substrate-free ZrO₂ film 6 cation layers thick, cut parallel to the (101) plane of the tetragonal P42/nmc crystal, indexed on a 3.6 × 3.6 × 5.2 Å cell, bare, doped with 2 Gd for Zr and 1 O vacancy per 45 Å² cell, dopants in the middle layers
functional: PBEsol on r2SCAN+rVV10 geometries
remark: not checked against measurements; the doped film is only metastable
solution energy (taking up bixbyite Gd2O3 and giving off monoclinic ZrO2): -0.233 eV per Gd
magnitude of the change on doping in the vacuum-level step: 0.06 eV